We ran r2SCAN on Zr2NiGe2 [C2/m] and found that its interband contribution to ε2 at 0.5 eV is 54, its interband contribution to ε2 at 0.75 eV is 35, its interband contribution to ε2 at 1 eV is 26, its interband contribution to ε2 at 1.25 eV is 23, its interband contribution to ε2 at 1.5 eV is 22 and its interband contribution to ε2 at 2 eV is 21.
We ran r2SCAN on IrTl2Na2O6 [C2/m, No. 12] and found that its calculated full band gap of the gapped spin channel is 0.84 eV.
We ran r2SCAN+rVV10 on C11H13NO3S [P-1, No. 2] and found that its E(VB) − E(VB−1) is 0.01 eV.
We ran r2SCAN on Pd2HfIn [P4/mmm] and found that its λ_dip (reflectance) is 420 nm and its reflectivity at the dip is 35 %.